{"formula": "Li2BaMgAsPO8", "sg": "#143", "xc": "PBEsol", "energy of formation [eV per atom]": -2.43}
{"formula": "anti-NiAs-type NbN", "case": "initial symmetry P63/mmc", "xc": "MS2", "remark": "doubtful: it includes the strain energy of another functional's geometry", "energy of formation [eV per atom]": -1.24, "observed": "NbN (ε, hexagonal, P63/mmc): formation enthalpy = -234 kJ/mol, or -1.21 eV/atom"}
{"formula": "YTaN2F2", "sg": "#115", "xc": "PBE", "energy of formation [eV per atom]": -2.17}
{"formula": "K3BaSe2I", "sg": "#123", "xc": "PBEsol", "energy of formation [eV per atom]": -1.36}
{"formula": "K2V8O17", "sg": "C2/m", "xc": "PBE+U", "energy of formation [eV per atom]": -2.45}
{"formula": "HfZr2TiO8", "sg": "#82", "xc": "MACE-MPA-0+D3(BJ) (machine-learned potential)", "energy of formation [eV per atom]": -3.53}
{"formula": "As2SeTe2", "sg": "#160", "xc": "PET-OMAD-S+D3(BJ) (machine-learned potential)", "energy of formation [eV per atom]": -0.05}
{"formula": "WSi3O8", "sg": "#5", "xc": "r²SCAN", "remark": "doubtful: it includes the strain energy of another functional's geometry", "energy of formation [eV per atom]": -2.55}
{"formula": "In2VCS", "sg": "#187", "xc": "PBE", "remark": "doubtful: it includes the strain energy of another functional's geometry", "energy of formation [eV per atom]": 0.22}
{"formula": "ordered Ga0.375Al0.625As", "sg": "#156", "case": "P3m1 ordering, 38% unlike pairs", "xc": "PBEsol+D3(BJ)", "remark": "doubtful: it includes the strain energy of another functional's geometry", "energy of formation [eV per atom]": -0.31}
{"formula": "Ga6O", "sg": "#166", "xc": "PBEsol", "energy of formation [eV per atom]": -0.32}
{"formula": "V2Mo4FeNi6", "sg": "#166", "xc": "PBE", "energy of formation [eV per atom]": -0.06}